Within r²SCAN, tetragonal Ga₄V₂Hf (space group No. 139) is found to have a bulk modulus of 129 GPa.